A two-dimensional crystal of SnSSe was studied in MS2 (remark: doubtful), where its conduction band minimum below the vacuum level equals 5.23 eV.

A two-dimensional crystal of AgBP$_{2}$S$_{6}$ (both in-plane lattice constants changed by -1.5%) was studied in PBEsol, where its conduction band minimum below the vacuum level equals 4.46 eV.